First-principles data

* amorphous In-Zn-O with In:Zn = 1:3, metal with a share of the trapped electrons at an O vacancy holding one H (charge -1; with two electrons trapped on metals): HSE06 ΔSCF on r2SCAN geometries (remark: not checked against measurements; a learned potential made the glass; without the cell's charged background, about 0.2 eV higher per unit of positive charge; most sites may ionize in a larger cell; some sites aren't minima in HSE06; some sites include a lasting rearrangement of the glass; most sites are probably less stable than at charge +1) average Zn 2p chemical shift at 25 zinc sites from the mean zinc binding energy in the defect-free film 0.08 eV, lowest shift in Zn 2p core-electron binding energy (ΔCEBE) among 25 zinc sites, measured from the zinc mean in the defect-free film -0.44 eV, shift in Zn 2p core-electron binding energy (ΔCEBE) from the Zn average of the film without defects, maximum of 25 zinc sites 0.47 eV, Zn 2p ⟨ΔEb⟩ over the 7 sites with bonds to 2 O (zero at the mean Zn binding energy of the film without defects) 0.26 eV, Zn 2p XPS binding energy shift from the zinc average of the defect-free film, mean of the 3 sites coordinated to 2 O and 1 H 0.24 eV, Zn 2p ⟨ΔEb⟩ over the 14 sites with bonds to 3 O (zero at the mean Zn binding energy of the film without defects) -0.05 eV
* amorphous Ga-Zn-O with Ga:Zn = 1:5, Zn atom (neighbours O at 1.86, 1.98, 2.05 and 2.12 Å; nearest metal Ga at 2.50 Å; 2.67 Å from the defect) at an O vacancy (charge +2; the missing O was bonded to 1 Ga and 2 Zn; nearest metals Zn at 2.0 Å, Zn at 2.7 Å, Ga at 2.7 Å, Zn at 2.8 Å and Zn at 3.0 Å): LAK ΔSCF on r2SCAN geometries (remark: not checked against measurements; a learned potential made the glass; includes a lasting rearrangement of the glass; without the cell's charged background, about 0.2 eV higher per unit of positive charge) Zn 2p BE shift vs. mean Zn BE of the defect-free film 0.54 eV
* amorphous In-Zn-O with In:Zn = 1:5, Zn atom (with a share of the trapped electrons; neighbours O at 1.91, 1.96 and 2.37 Å; nearest metal Zn at 2.43 Å; 1.7 Å from the defect) at an O vacancy (charge 0; the missing O was bonded to 4 Zn; nearest metals Zn at 1.6 Å, Zn at 1.7 Å, Zn at 1.8 Å, Zn at 2.5 Å and In at 3.0 Å): LAK ΔSCF on r2SCAN geometries (remark: not checked against measurements; a learned potential made the glass; it may ionize in a larger cell) Zn 2p BE shift vs. mean Zn BE of the defect-free film 0.08 eV
* amorphous In-Zn-O with In:Zn = 1:2, Zn atom (with a share of the trapped electrons; neighbours O at 1.96, 2.02 and 2.06 Å; nearest metal Zn at 2.46 Å; 1.78 Å from the defect) at an O vacancy holding one H (charge -1; as H on metal; the missing O was bonded to 5 Zn; nearest metals Zn at 1.8 Å, Zn at 1.9 Å, Zn at 2.1 Å, Zn at 2.2 Å and Zn at 2.3 Å): HSE06 ΔSCF on r2SCAN geometries (remark: not checked against measurements; a learned potential made the glass; it may ionize in a larger cell; metals trap two of the electrons, and in HSE06 such forms are almost never as stable as charge +1; without the cell's charged background, about 0.2 eV higher per unit of positive charge) Zn 2p BE shift vs. mean Zn BE of the defect-free film -0.31 eV
* amorphous 5:1:6 indium-gallium-zinc oxide, Zn atom (neighbours O at 1.91, 1.93, 1.95 and 2.05 Å; nearest metal Ga at 3.00 Å; 3.68 Å from the defect) at interstitial H (charge +1; as a hydroxyl; nearest metals Zn at 2.4 Å, Ga at 2.5 Å, In at 2.7 Å, In at 2.7 Å and In at 3.0 Å): HSE06 ΔSCF on r2SCAN geometries (remark: not checked against measurements; a learned potential made the glass; includes a lasting rearrangement of the glass; without the cell's charged background, about 0.2 eV higher per unit of positive charge) Zn 2p BE shift vs. mean Zn BE of the defect-free film -0.28 eV
* amorphous 1:2:1 indium-gallium-zinc oxide, Zn atom (neighbours O at 1.92, 1.93 and 1.94 Å; H at 1.76 Å; nearest metal Zn at 3.12 Å; 1.76 Å from the defect) at an O vacancy holding two H (charge +2; as one H on metal and a hydroxyl; the missing O was bonded to 2 In, 1 Ga and 1 Zn; nearest metals Zn at 2.0 Å, In at 2.2 Å, In at 2.3 Å, Ga at 2.5 Å and In at 3.4 Å): r2SCAN ΔSCF (remark: not checked against measurements; a learned potential made the glass; without the cell's charged background, about 0.2 eV higher per unit of positive charge) Zn 2p BE shift vs. mean Zn BE of the defect-free film 0.19 eV
* InGaZnO₄ (amorphous, quench rate = 270 K/ps), Zn atom (with a share of the trapped electrons; neighbours O at 1.91 and 1.93 Å; nearest metal In at 2.61 Å; 1.48 Å from the defect) at an O vacancy with one H 3.6 Å away (charge -1; as H on metal; the missing O was bonded to 2 In and 1 Ga; the metals nearest to the vacant site are Zn at 1.5 Å, In at 1.9 Å, Zn at 2.1 Å, Zn at 2.6 Å and Ga at 3.0 Å): LAK ΔSCF on r2SCAN geometries (remark: not checked against measurements; a learned potential made the glass; metals trap two of the electrons, and in HSE06 such forms are almost never as stable as charge +1; includes a lasting rearrangement of the glass; without the cell's charged background, about 0.2 eV higher per unit of positive charge) Zn 2p BE shift vs. mean Zn BE of the defect-free film 0.35 eV
* amorphous In-Zn-O with In:Zn = 2:1, Zn atom (with a share of the trapped electrons; neighbours O at 1.97, 2.07 and 2.14 Å; nearest metal In at 2.60 Å; 1.72 Å from the defect) at an O vacancy (charge 0; the missing O was bonded to 1 In and 2 Zn; nearest metals Zn at 1.7 Å, In at 1.8 Å, Zn at 2.4 Å, In at 3.5 Å and In at 3.5 Å): HSE06 ΔSCF on r2SCAN geometries (remark: not checked against measurements; a learned potential made the glass; includes a lasting rearrangement of the glass) Zn 2p BE shift vs. mean Zn BE of the defect-free film 0.25 eV
* amorphous In-Zn-O with In:Zn = 5:1, Zn atom (neighbours O at 1.95, 2.00 and 2.07 Å; H at 1.65 Å; nearest metal In at 3.10 Å; 1.65 Å from the defect) at an O vacancy holding two H (charge 0; as two H on metals; the missing O was bonded to 2 In and 1 Zn; nearest metals Zn at 2.0 Å, In at 2.2 Å, In at 2.5 Å, Zn at 2.7 Å and In at 3.5 Å): LAK ΔSCF on r2SCAN geometries (remark: not checked against measurements; a learned potential made the glass; includes a lasting rearrangement of the glass) Zn 2p BE shift vs. mean Zn BE of the defect-free film 0.25 eV
* amorphous 1:3:6 indium-gallium-zinc oxide, Zn atom (neighbours O at 1.91, 1.98, 2.01 and 2.04 Å; nearest metal Ga at 2.87 Å; 2.41 Å from the defect) at interstitial H (charge +1; as a hydroxyl; nearest metals Zn at 2.4 Å, Zn at 2.4 Å, Zn at 2.5 Å, In at 2.8 Å and Ga at 2.8 Å): r2SCAN ΔSCF (remark: not checked against measurements; a learned potential made the glass; includes a lasting rearrangement of the glass; without the cell's charged background, about 0.2 eV higher per unit of positive charge) Zn 2p BE shift vs. mean Zn BE of the defect-free film 0.10 eV
* amorphous In-Zn-O with In:Zn = 1:1, Zn atom (with a share of the trapped electrons; neighbours O at 1.97, 1.97 and 2.03 Å; nearest metal Zn at 2.77 Å; 1.75 Å from the defect) at an O vacancy with one H 2.3 Å away (charge -1; as H on metal; the missing O was bonded to 1 In and 3 Zn; the metals nearest to the vacant site are In at 1.5 Å, Zn at 1.7 Å, Zn at 1.9 Å, Zn at 2.4 Å and Zn at 3.4 Å): LAK ΔSCF on r2SCAN geometries (remark: not checked against measurements; a learned potential made the glass; it may ionize in a larger cell; metals trap two of the electrons, and in HSE06 such forms are almost never as stable as charge +1; without the cell's charged background, about 0.2 eV higher per unit of positive charge) Zn 2p BE shift vs. mean Zn BE of the defect-free film -0.16 eV
* a-Al₂O₃ on a-InGa₃Zn₂O₈, Zn atom (bonded to 3 O at 1.98 to 2.23 Å and 1 Ga at 2.56 Å; 1.5 Å from the defect's centre; 6.5 Å into the amorphous InGa3Zn2O8 from the interface) at an O vacancy (charge 0; 6.5 Å into the amorphous InGa3Zn2O8 from the interface) in a stack: r2SCAN ΔSCF on HSE06 geometries (remark: atoms' shifts narrowly missed their lab check; one small model of the interface) Zn 2p BE shift vs. the same atom without the defect -0.22 eV
* amorphous 4:2:3 indium-gallium-zinc oxide, Zn atom (with a share of the trapped electrons; neighbours O at 1.86, 2.00 and 2.21 Å; nearest metal In at 2.60 Å; 1.64 Å from the defect) at an O vacancy with one H 3.7 Å away (charge -1; as H on metal; the missing O was bonded to 1 In, 1 Ga and 2 Zn; the metals nearest to the vacant site are Zn at 1.6 Å, In at 2.0 Å, In at 2.2 Å, Zn at 2.3 Å and Ga at 3.0 Å): LAK ΔSCF on r2SCAN geometries (remark: not checked against measurements; a learned potential made the glass; it may ionize in a larger cell; metals trap two of the electrons, and in HSE06 such forms are almost never as stable as charge +1; without the cell's charged background, about 0.2 eV higher per unit of positive charge) Zn 2p BE shift vs. mean Zn BE of the defect-free film 0.12 eV
* a-Al₂O₃ on a-InGaZn₄O₇, Zn atom (bonded to 3 O at 1.97 to 2.07 Å and 1 N at 2.00 Å; bonded to the added N; 3.1 Å into the amorphous InGaZn4O7 from the interface) at an O vacancy with added N (charge +4; spin moment 1 μB; 1.7 Å into the amorphous InGaZn4O7 from the interface) in a stack: r2SCAN ΔSCF on HSE06 geometries (remark: atoms' shifts narrowly missed their lab check; one small model of the interface; the mean of any spin-split line; includes a wider rearrangement of the stack; atoms move off their sites) Zn 2p chemical shift from the average binding energy in the bulk-like region of the amorphous InGaZn₄O₇ in the absence of the defect 1.23 eV
* amorphous 1:4:1 indium-gallium-zinc oxide, Zn atom (neighbours O at 1.94, 1.98, 2.01 and 2.10 Å; nearest metal Ga at 2.90 Å; 2.41 Å from the defect) at interstitial H (charge +1; as a hydroxyl; nearest metals Zn at 2.4 Å, In at 2.7 Å, In at 2.8 Å, Zn at 2.9 Å and Ga at 3.2 Å): LAK ΔSCF on r2SCAN geometries (remark: not checked against measurements; a learned potential made the glass; without the cell's charged background, about 0.2 eV higher per unit of positive charge) Zn 2p BE shift vs. mean Zn BE of the defect-free film 0.61 eV
* amorphous Ga-Zn oxide (Ga:Zn = 1:1), Zn atom (with a share of the trapped electrons; neighbours O at 1.89 and 2.01 Å; nearest metal Ga at 2.32 Å; 2.31 Å from the defect) at interstitial H (charge -1; as a hydroxyl; nearest metals Zn at 2.3 Å, Zn at 2.4 Å, Ga at 2.6 Å, Zn at 2.9 Å and Ga at 2.9 Å): HSE06 ΔSCF on r2SCAN geometries (remark: not checked against measurements; a learned potential made the glass; metals trap two of the electrons; includes a lasting rearrangement of the glass; without the cell's charged background, about 0.2 eV higher per unit of positive charge) Zn 2p BE shift vs. mean Zn BE of the defect-free film 0.55 eV